Computed values

According to the learned potential PET-MAD, at its own relaxed structure and not DFT's, CsCaAu3 in Pm-3m has a mean atomic volume of the MLFF-optimized structure of 35.64 Å³/atom, an E_f (MLIP energies, MLIP-relaxed geometries) of -0.229 eV/atom and a machine-learned force field energy above the hull of competing phases at MLFF-optimised geometries of 364 meV atom⁻¹.

At the r²SCAN+rVV10 level, LiCdI3 in No. 156 shows a formation enthalpy of -0.9 eV/atom.

According to r²SCAN+U, NaCdMoF6 in P321 has a volumetric mass density of 4.45 g/cm³ and an energy relative to competing phases of 8 meV atom⁻¹.

At the DFT-HSE06 level, BaP2N4 in No. 40 shows a calculated E_gap of 4.9 eV.

According to DFT-r2SCAN, Sc3NiC4 in No. 71 has a volumetric mass density of 4.52 g/cm³, an energy relative to competing phases of -11 meV atom⁻¹, an E_coh of 6.44 eV/atom and a density of states at the Fermi level of 0.21 per eV per atom.

At the DFT-HSE06 level, CaEu4Br4F6 in I4/mmm shows a Heyd–Scuseria–Ernzerhof (HSE06) energy gap E_g of 3.23 eV.

At the optB86b-vdW level, LuBiPoSe2 in R3m shows a magnetization M of 0.0 μ_B/atom.

At the r²SCAN+U level, KScTi2O6 in No. 26 shows a volumetric mass density of 4.14 g/cm³ and an energy relative to competing phases of 86 meV atom⁻¹.

According to DFT-HSE06, Mg2BeAs2 in I-42d has a calculated smallest direct band-gap energy E_g,dir of 1.38 eV.

At the DFT-r2SCAN level, Hf3Ti2Co5As5 in No. 160 shows a volumetric mass density of 9.37 g/cm³, an energy relative to competing phases of 9 meV atom⁻¹ and an E_coh of 5.25 eV/atom.

At the DFT-r2SCAN level, BaCoO2 in No. 64 shows a volumetric mass density of 6.01 g/cm³, an energy relative to competing phases of 35 meV atom⁻¹ and an E_coh of 5.09 eV/atom.

At the DFT-PBE level, AlSiP3 in No. 62 shows a volumetric mass density of 2.73 g/cm³, an energy relative to competing phases of 9 meV atom⁻¹ and an E_coh of 4.02 eV/atom.